Calculated properties

Boltzmann transport with scattering in proportion to the density of states (r2SCAN's bands fitted to HSE06's, with spin-orbit coupling) predicts that ordered PbSe₀.₅S₀.₅ (R3̄m, no. 166) (temperature: 900, bands: hse06, doping: 19) has a thermopower at n = 10¹⁹ cm⁻³ and T = 900 K with a scattering rate proportional to the density of states of -123 uV/K and a Seebeck coefficient α at n_h = 10¹⁹ cm⁻³ and T = 900 K with relaxation time τ ∝ 1/DOS of 105 uV/K.